Formula	System	Functional	Remark	Mo-C distance in the transition state (breaking bond) [Å]	Magnitude of the transition state's imaginary frequency (rigid slab) [cm-1]	Net Bader charge on the adsorbate in the transition state [e]	Zero-point correction to the forward barrier [eV]
Mo(CH₂CHCHCH₂)(CH₂CHCCH₂)(a) → Mo(CH₂CHCHCH₂)(a) + CH₂CHCCH₂(a) on oxygen-precovered molybdenum (110) at 8.0 O nm⁻²	lateral cell area: 1.12 nm²	rev-vdW-DF2	the layer rearranges into a higher form than its reference, and a lower one may exist; DFT didn't follow the whole path	3.16	19	-0.56	0.03